First-principles data

Task: estimate the RPBE//rev-vdW-DF2 result for the reaction RuCp2* → Ru(Cp)* + (Cp)* on Ru(0001) (remark: this method puts whole depositions too far uphill).
Answer: ΔEr (each adsorbed species calculated separately) -1.83 eV

Q: What does RPBE//rev-vdW-DF2 give for the elementary step MoOF* + * → MoF* + O* on Mo(111) (remark: this method puts whole depositions too far uphill)?
A: The ΔEr (each adsorbed species calculated separately) is 0.24 eV.

Task: estimate the ωB97M-V//r²SCAN+rVV10 with a CCSD(T) cluster correction result for the reaction O-H* + (O)2AlCl* → (O)3Al* + HCl (later ligand exchange; following O-H* + AlCl3 → O-AlCl2* + HCl and then O-H* + O-AlCl2* → (O)2AlCl* + HCl; the grafted Al is bonded to two O and one OH of the surface) on a-SiO2 surface, OH coverage 4.1 nm⁻² (periodic surface cell, 1.45 nm²) (remark: not checked against measurements; one patch of a glass that a learned potential made).
Answer: overall reaction energy, products separated 1.43 eV, energy of reaction to the adsorbed products (desorption not included) 1.02 eV and energy required to desorb the gaseous product 0.40 eV

Task: estimate the r²SCAN+rVV10//rev-vdW-DF2 result for the reaction SiCl* + H* → HCl* + Si* on Si-terminated C54-TiSi2(111) (remark: not checked against measurements; the surface itself rearranges).
Answer: ΔEr (each adsorbed species calculated separately) 1.12 eV